Computed values

| crystal | space group | system | functional | result |
|---|---|---|---|---|
| In2Ga2P3As | Pmm2 | Ge substituting for P (site 2 of 2), 16.7% Ge | DFT (PBEsol) | theoretical gap between the highest occupied and lowest unoccupied levels 0.000 eV |
| MoWSTe3 | P3m1 | Bi_{Mo}, 1 out of 4 | DFT (r2SCAN) | theoretical gap between the highest occupied and lowest unoccupied levels 0.000 eV |
| Al3In3P2Sb4 | P3m1 | Si_{P} (next to 4 Al), 16.7% Si doping | DFT (PBEsol) | theoretical gap between the highest occupied and lowest unoccupied levels 0.000 eV |
| Pt3SSe5 | - | P_{S} in a sheet, 1 out of 4 | HSEsol | theoretical gap between the highest occupied and lowest unoccupied levels 0.957 eV; total spin magnetic moment of the cell 1 μ_B; maximum site-projected spin moment 0.225 μ_B |